## ReMoS3Te (P3m1)
rev-vdW-DF2 results
remark: without LO-TO splitting
highest phonon wavenumber at q = 0 (without LO–TO splitting): 443 cm-1

## Au5Cu4 (I4/mmm, No. 139)
PBEsol results
volume: 14.6 Å³ per atom